Simulation summary

tetragonal PbLa4Se3 (I4/mmm, tetragonal) was studied in r²SCAN, where its E_f equals -1.91 eV/atom.
The (011) surface plane of orthorhombic NiGe (Pnma, orthorhombic) (ISPIN = 1) was studied in r2SCAN+rVV10, where its surface formation energy equals 1.60 J/m^2.
Within r2SCAN+U, monoclinic NiCrO4·H2O (C2/c, monoclinic) is found to have a maximum local magnetic moment of 1.67 μ_B, a spontaneous magnetization of 0.00 T and an energy advantage of parallel spin alignment over the best alternative arrangement of -15 meV per magnetic atom.
Within r²SCAN, orthorhombic CaPd2Au3 (Cmmm, orthorhombic) is found to have an average volume per atom of 17.7 Å³ per atom.